First-principles data

We ran ωB97M-V//r²SCAN+rVV10 on SiMe3(NEt2) adsorbed on hydroxylated α-Al2O3(0001), with 15.3 bridging OH per nm² (coverage 0.73 per nm², intact) (remark: not checked against measurements) and found that its adsorption energy (negative if bound) is -0.88 eV.
When SiH3I adsorbate on the silicon-terminated (111) face of TiSi2 in the C54 structure is calculated with r²SCAN+rVV10//rev-vdW-DF2 (remark: the same calculation in rev-vdW-DF2 missed its lab check; a pose with a barely broken bond is lower; some starts fell apart, so it may be short-lived), the adsorption energy E_ads (negative = bound) is -0.36 eV and the formation energy referenced to gas-phase SiH4, HI and H2 is -1.05 eV.